With r2SCAN (unrelaxed, k points: 4, spin orbit: False), we obtain for a-Ti0.50Si0.50/Si interface model 14 with Sb_Si in plane 5 (site 1, 4 Si in the first shell) an E_seg (bulk → site) of -0.01 eV and an electron Schottky barrier shift Δφ_Bn of -0.785 eV.